Calculated properties

Formula; Symmetry; Method; Result
La6FeSn2; Fm-3m; r2SCAN; "plasma frequency anisotropy ωp,mid/ωp,max along the principal axes 1; solar absorptance αs (flat surface) 45 %; visible light transmission (VLT) at 10 nm film thickness 22 %; localized surface plasmon resonance quality factor −ε1/ε2 at 633 nm 0.00; reflectance (633 nm) 48 %; reflectance contrast between polarisations at 633 nm 0 points"
monoclinic PtTeI2; P21/m; r²SCAN+rVV10; formation energy -0.26 eV/atom